DFT results

| compound | symmetry | system | method | calculated band gap [eV] |
|---|---|---|---|---|
| zirconium silicon telluride | - | two-dimensional crystal | HSE06 hybrid DFT | 0.0 |
| monoclinic Mg3Cd3S4Se2 | Cm | - | DFT (PBEsol) | 0.5 |